When Fe in an interstitial position (Fe<sub>i</sub>) in wurtzite GaN in P6<sub>3</sub>mc, #186 (q = +1, 3 unpaired spins) is calculated with GGA-PBEsol, the Fe-N bond length (2 nearest N atoms) is 2.06 Å, the Fe–N bond-stretching stiffness for each of the 2 N atoms closest to Fe is 5.7 eV/Å², the interatomic distance r(Fe–N) to the 3rd closest N atom is 2.08 Å, the Fe–N bond-stretching force constant k (3rd closest N atom) is 5.7 eV/Å², the Fe-Ga bond length (3 nearest Ga atoms) is 2.30 Å and the Fe–Ga bond-stretching stiffness for each of the 3 Ga atoms closest to Fe is 8.6 eV/Å².